Calculated properties

[r2SCAN] interstitial H in non-crystalline InGaZnO4, mean over O sites bonded to 1 Ga + 2 Zn (remark: a learned potential made the glass; not checked against measurements): energy relative to the average O site (charge +1) = -0.28 eV
[r2SCAN] O-vacancy defect in a-In-Ga-Zn-O of metal composition In:Ga:Zn = 4:2:3 (atomic), mean over O sites bonded to 1 In + 3 Zn (remark: a learned potential made the glass; not checked against measurements): energy relative to the average O site (charge +2) = -0.04 eV
[r2SCAN] an O vacancy in amorphous In-Ga-Zn oxide (In:Ga:Zn = 1:4:1), mean over O sites bonded to 2 In + 2 Ga (remark: a learned potential made the glass; not checked against measurements): energy relative to the average O site (charge +2) = -0.26 eV
[r2SCAN] oxygen vacancy in amorphous mixed Ga–Zn oxide, metal ratio Ga:Zn = 5:1, mean over O sites bonded to 4 Ga (remark: a learned potential made the glass; not checked against measurements): energy relative to the average O site (charge +2) = -0.30 eV
[r2SCAN] O-vacancy defect in a-In-Ga-Zn-O of metal composition In:Ga:Zn = 1:3:2 (atomic), mean over O sites bonded to 2 In + 1 Ga + 1 Zn (remark: a learned potential made the glass; not checked against measurements): energy relative to the average O site (charge +2) = -0.15 eV
[r2SCAN] H_i in a-In-Ga-Zn-O (In:Ga:Zn = 1:2:1), mean over O sites bonded to 2 Ga + 1 Zn (remark: a learned potential made the glass; not checked against measurements): energy relative to the average O site (charge +1) = 0.07 eV
[r2SCAN] an O vacancy in amorphous In-Zn oxide (In:Zn = 1:3), mean over O sites bonded to 1 In + 2 Zn (remark: a learned potential made the glass; not checked against measurements): energy relative to the average O site (charge +2) = -0.09 eV
[r2SCAN] H_i in a-In-Ga-Zn-O (In:Ga:Zn = 1:1:2), mean over O sites bonded to 2 Ga + 2 Zn (remark: a learned potential made the glass; not checked against measurements): energy relative to the average O site (charge +1) = 0.24 eV
[r2SCAN] interstitial H in amorphous In-Ga-Zn oxide (In:Ga:Zn = 3:1:1), mean over O sites bonded to 3 In + 1 Zn (remark: a learned potential made the glass; not checked against measurements): energy relative to the average O site (charge +1) = 0.03 eV
[r2SCAN] oxygen vacancy in amorphous mixed In–Ga oxide, metal ratio In:Ga = 2:1, mean over O sites bonded to 3 In + 1 Ga (remark: a learned potential made the glass; not checked against measurements): energy relative to the average O site (charge +2) = 0.02 eV
[r2SCAN] interstitial H in amorphous In-Zn-O with an In/Zn atomic ratio of 2/1, mean over O sites bonded to 4 Zn (remark: a learned potential made the glass; not checked against measurements): energy relative to the average O site (charge +1) = -0.13 eV
[r2SCAN] H_i in a-In-Ga-Zn-O (In:Ga:Zn = 5:1:6), mean over O sites bonded to 3 In + 1 Ga (remark: a learned potential made the glass; not checked against measurements): energy relative to the average O site (charge +1) = 0.12 eV
[r2SCAN] O-vacancy defect in a-In-Ga-Zn-O of metal composition In:Ga:Zn = 5:1:3 (atomic), mean over O sites bonded to 2 In + 1 Ga + 1 Zn (remark: a learned potential made the glass; not checked against measurements): energy relative to the average O site (charge +2) = 0.09 eV